DFT results

Zn<sub>2</sub>SnSe<sub>4</sub> (space group I-4, tetragonal), lithium-for-zinc substitution, 2a position (0, 0, 0), optimal growth conditions for forming this defect / r2SCAN+rVV10 with HSE06 band edges / defect formation energy at the valence band maximum (q = 0) 1.09 eV / defect formation energy at the valence band maximum (q = -1) 1.16 eV